Simulation summary

[r2SCAN+rVV10] Te2Se (C2): incompressibility = 23 GPa